DFT results

1. gaseous NMe2, name: dimethylaminyl radical: binary-encounter-Bethe (BEB) theory on Hartree-Fock orbitals with an ωB97M-V threshold (remark: not checked against measurements; its ionization threshold is unsure) electron energy at which the ionization cross section peaks 79 eV
2. gaseous Me2S, name: dimethyl sulfide: binary-encounter-Bethe (BEB) theory on Hartree-Fock orbitals with an ωB97M-V threshold (remark: not checked against measurements) electron energy at which the ionization cross section peaks 68 eV
3. gaseous SnHCl3, name: trichlorohydridotin: binary-encounter-Bethe (BEB) theory on Hartree-Fock orbitals with an ωB97M-V threshold (remark: not checked against measurements) electron energy at which the ionization cross section peaks 68 eV
4. gaseous CH2tBu, name: neopentyl radical: binary-encounter-Bethe (BEB) theory on Hartree-Fock orbitals with an ωB97M-V threshold (remark: not checked against measurements) electron energy at which the ionization cross section peaks 75 eV
5. gaseous 4-MeOC6H4NH2, name: 4-methoxyaniline: binary-encounter-Bethe (BEB) theory on Hartree-Fock orbitals with an ωB97M-V threshold (remark: not checked against measurements) electron energy at which the ionization cross section peaks 78 eV
6. gaseous H2S, name: hydrogen sulfide: binary-encounter-Bethe (BEB) theory on Hartree-Fock orbitals with an ωB97M-V threshold (remark: not checked against measurements) electron energy at which the ionization cross section peaks 63 eV
7. gaseous CNMe, name: methyl isocyanide: binary-encounter-Bethe (BEB) theory on Hartree-Fock orbitals with an ωB97M-V threshold (remark: not checked against measurements) electron energy at which the ionization cross section peaks 80 eV
8. gaseous GaFCl2, name: dichlorofluorogallium: binary-encounter-Bethe (BEB) theory on Hartree-Fock orbitals with an ωB97M-V threshold (remark: not checked against measurements) electron energy at which the ionization cross section peaks 84 eV
9. gaseous CH3CO, name: acetyl radical: binary-encounter-Bethe (BEB) theory on Hartree-Fock orbitals with an ωB97M-V threshold (remark: not checked against measurements) electron energy at which the ionization cross section peaks 86 eV
10. gaseous C5F12, name: perfluoropentane: binary-encounter-Bethe (BEB) theory on Hartree-Fock orbitals with an ωB97M-V threshold (remark: not checked against measurements; its ionization threshold is unsure) electron energy at which the ionization cross section peaks 130 eV
11. gaseous GeCl, name: chlorogermylidyne radical: binary-encounter-Bethe (BEB) theory on Hartree-Fock orbitals with an ωB97M-V threshold (remark: not checked against measurements) electron energy at which the ionization cross section peaks 57 eV
12. gaseous GeHCl, name: chlorogermylene: binary-encounter-Bethe (BEB) theory on Hartree-Fock orbitals with an ωB97M-V threshold (remark: not checked against measurements) electron energy at which the ionization cross section peaks 60 eV
13. gaseous Me2SO2, name: dimethyl sulfone: binary-encounter-Bethe (BEB) theory on Hartree-Fock orbitals with an ωB97M-V threshold (remark: not checked against measurements) electron energy at which the ionization cross section peaks 88 eV
14. gaseous CF3CHFCF3, name: 1,1,1,2,3,3,3-heptafluoropropane: binary-encounter-Bethe (BEB) theory on Hartree-Fock orbitals with an ωB97M-V threshold (remark: not checked against measurements; its ionization threshold is unsure) electron energy at which the ionization cross section peaks 126 eV
15. gaseous CH2=NH, name: methanimine: binary-encounter-Bethe (BEB) theory on Hartree-Fock orbitals with an ωB97M-V threshold (remark: not checked against measurements) electron energy at which the ionization cross section peaks 79 eV
16. gaseous CCl4, name: carbon tetrachloride: binary-encounter-Bethe (BEB) theory on Hartree-Fock orbitals with an ωB97M-V threshold (remark: not checked against measurements) electron energy at which the ionization cross section peaks 72 eV
17. gaseous PhNHMe, name: N-methylaniline: binary-encounter-Bethe (BEB) theory on Hartree-Fock orbitals with an ωB97M-V threshold (remark: not checked against measurements) electron energy at which the ionization cross section peaks 74 eV
18. gaseous Cl2, name: chlorine: binary-encounter-Bethe (BEB) theory on Hartree-Fock orbitals with an ωB97M-V threshold (remark: not checked against measurements) electron energy at which the ionization cross section peaks 71 eV
19. gaseous n-C3F7OCH3, name: heptafluoropropyl methyl ether: binary-encounter-Bethe (BEB) theory on Hartree-Fock orbitals with an ωB97M-V threshold (remark: not checked against measurements) electron energy at which the ionization cross section peaks 118 eV
20. gaseous NHEt, name: ethylaminyl radical: binary-encounter-Bethe (BEB) theory on Hartree-Fock orbitals with an ωB97M-V threshold (remark: not checked against measurements; its ionization threshold is unsure) electron energy at which the ionization cross section peaks 79 eV
21. gaseous SiH2F, name: fluorosilyl radical: binary-encounter-Bethe (BEB) theory on Hartree-Fock orbitals with an ωB97M-V threshold (remark: not checked against measurements) electron energy at which the ionization cross section peaks 76 eV
22. gaseous GeF4, name: germanium tetrafluoride: binary-encounter-Bethe (BEB) theory on Hartree-Fock orbitals with an ωB97M-V threshold (remark: not checked against measurements; its ionization threshold is unsure) electron energy at which the ionization cross section peaks 120 eV
23. gaseous NiPr, name: isopropylnitrene: binary-encounter-Bethe (BEB) theory on Hartree-Fock orbitals with an ωB97M-V threshold (remark: not checked against measurements) electron energy at which the ionization cross section peaks 79 eV
24. gaseous HSCH2CH2SH, name: 1,2-ethanedithiol: binary-encounter-Bethe (BEB) theory on Hartree-Fock orbitals with an ωB97M-V threshold (remark: not checked against measurements) electron energy at which the ionization cross section peaks 67 eV